First-principles data

r2SCAN molecular dynamics run on Cl/Si(100)-(2×1) (two Cl per dimer, one on each atom), recoil ejection of Si from the surface, Si launched straight out along the surface normal, E_recoil = 13.44 eV, 4×Si-Si bonds, 3.15 Å under the highest atom, A = 1.18 nm², T = 0 K, one run finished: force pulling the Si atom back toward the surface at 203.5 fs = 0.12 eV/Å